Computed values

r2SCAN on r2SCAN+rVV10 geometries gives a Sc atom (bonded to 11 C, and to O of the surface) of intact adsorbed Sc(MeCp)3 on α-cristobalite SiO₂(101) surface with 4.9 single silanol groups per nm² (coverage 0.61 per nm²) (remark: partly dissociated, with a bond stretched by over 18%) a Bader charge of Sc (ground state) of 1.80 e, a Bader charge of Sc (with the core hole, counting its charge) of 1.63 e and an adsorbate's gain of Bader electrons with the core hole (which overstates the charge transfer) of 0.08.